DFT (r2SCAN) predicts that Zn4Be3Si3O12S (P-43n) has a magnetization M of 0.00 μB/atom.
DFT (r2SCAN) gives Ti2CN (I41/amd) a magnetization M of 0.00 μB/atom.
r2SCAN+rVV10 predicts that ThSb (Pm-3m) has a magnetization M of 0.34 μB/atom.
DFT (r2SCAN) predicts that Lu8Os3O12F24 (P-4m2) has a magnetization M of 0.00 μB/atom.
DFT (r2SCAN) predicts that SrInON (R3m) has a magnetization M of 0.00 μB/atom.
r2SCAN+rVV10 gives HgCdGeTe4 (I-4) a magnetization M of 0.00 μB/atom.
DFT (PBEsol) predicts that BaIn2Ga2 (I4/mmm) has a magnetization M of 0.00 μB/atom.
DFT (r2SCAN) predicts that ScTiN2 (I41/amd) has a magnetization M of 0.00 μB/atom.
r2SCAN+rVV10 gives AgScOBr (Pmmn) a magnetization M of 0.00 μB/atom.
DFT (r2SCAN) predicts that PbBi2S4 (Pnma) has a magnetization M of 0.00 μB/atom.
DFT (r2SCAN) gives ZrWRe (Imma) a magnetization M of 0.00 μB/atom.
r2SCAN+rVV10 gives Rb2KNaO2 (Ibam) a magnetization M of 0.00 μB/atom.